Calculated properties

Within DFT-LDA, the (110) surface of ScAuAgGa (F-43m) (6.9 Å film) (remark: doubtful: it includes the strain energy of another functional's geometry) is found to have a surface energy σ of 1.33 J m⁻².
The (110) surface of VCrFeSi (F4̄3m) (6.0 Å slab) was studied in SevenNet-0 (machine-learned potential), where its surface energy σ equals 2.20 J m⁻².
The (11-20) surface of MgYAlGe2 (P3m1) (4.2 Å film) was studied in DFT-LDA (remark: doubtful: it includes the strain energy of another functional's geometry), where its surface energy σ equals 1.05 J m⁻².
Within HSEsol, the (100) surface of BaMg₂PtAu (I4mm) (4.4 Å slab) (remark: doubtful: it includes the strain energy of another functional's geometry) is found to have a surface energy σ of 0.84 J m⁻².
The (110) surface of Ta₃MoSi₂ (Fmm2) (8.7 Å slab) was studied in DFT-LDA (remark: doubtful: it includes the strain energy of another functional's geometry), where its surface energy σ equals 2.83 J m⁻².
The (11-20) surface of Hf3ZrC2N2 (R3m) (6.5 Å film) was studied in PET-OMAD-S (machine-learned potential), where its surface energy σ equals 3.22 J m⁻².
The (010) surface of Sr₃Mg₂Al₄ (C2/m) (4.8 Å slab) was studied in GGA-PBEsol, where its surface energy σ equals 0.62 J m⁻².
The (100) surface of La₄GaSb (C2/c) (12.3 Å slab) was studied in rev-vdW-DF2 (remark: doubtful: it includes the strain energy of another functional's geometry), where its surface energy σ equals 1.11 J m⁻².
The (0001) surface of Mg3Bi2 (R-3c) (8.6 Å film) was studied in PET-MAD-S 1.6 (machine-learned potential), where its surface energy σ equals 0.57 J m⁻².
Within r²SCAN, the (110) surface of Sc₅Ni₄Zn (P4/mmm) (4.5 Å slab) is found to have a surface energy σ of 1.34 J m⁻².
The (112̄0) surface of ordered In₀.₆Ga₀.₄P₀.₄Sb₀.₆ (R3m) (4.3 Å slab) was studied in DFT-LDA (remark: doubtful: it includes the strain energy of another functional's geometry), where its surface energy σ equals 0.48 J m⁻².
Within MEAM (force field), the (101̄0) surface of FeCo₃ (P3̄m1) (6.4 Å slab) is found to have a surface energy σ of 2.02 J m⁻².
The (101) surface of Zr₄NbGa₃ (I4/mcm) (11.7 Å slab) was studied in vdW-DF3-opt1 (remark: doubtful: it includes the strain energy of another functional's geometry), where its surface energy σ equals 2.00 J m⁻².
The (11-20) surface of Ti3AgTe6 (R-3) (13.1 Å film) was studied in HSEsol (remark: doubtful: it includes the strain energy of another functional's geometry), where its surface energy σ equals 0.44 J m⁻².
Within HSE, the (110) surface of Sc3RhGa2 (P4/mmm) (9.3 Å film) (remark: doubtful: it includes the strain energy of another functional's geometry) is found to have a surface energy σ of 1.39 J m⁻².
Within TPSS, the (110) surface of CsZnBr₃ (C2/m) (7.7 Å slab) (remark: doubtful: it includes the strain energy of another functional's geometry) is found to have a surface energy σ of 0.05 J m⁻².
The (112̄0) surface of AuAg₄In (P3m1) (4.4 Å slab) was studied in HSE (remark: doubtful: it includes the strain energy of another functional's geometry), where its surface energy σ equals 0.77 J m⁻².
Within GGA-PBEsol, the (110) surface of Mg₃Sc₄Rh (P4/mmm) (4.6 Å slab) is found to have a surface energy σ of 1.14 J m⁻².
The (010) surface of Pb₃Zn₂S₂Te₃ (Cm) (6.1 Å slab) was studied in GGA-PBEsol, where its surface energy σ equals 0.38 J m⁻².
The (11-20) surface of LiTl2GaF6 (P-3m1) (5.9 Å film) was studied in GGA-PBEsol, where its surface energy σ equals 0.08 J m⁻².
Within DFT-LDA, the (001) surface of Hf2TiO6 (P42/mnm) (14.0 Å film) (remark: doubtful: it includes the strain energy of another functional's geometry) is found to have a surface energy σ of 2.33 J m⁻².
The (101) surface of nickel selenide (P4₂/mnm) (9.3 Å slab) was studied in HSE (remark: doubtful: it includes the strain energy of another functional's geometry), where its surface energy σ equals 0.47 J m⁻².
Within r²SCAN, the (111) surface of Cu3Zn (Pm-3m) (4.2 Å film) is found to have a surface energy σ of 1.35 J m⁻².
The (001) surface of Sr₂Au (Pnnm) (11.2 Å slab) was studied in r²SCAN, where its surface energy σ equals 0.54 J m⁻².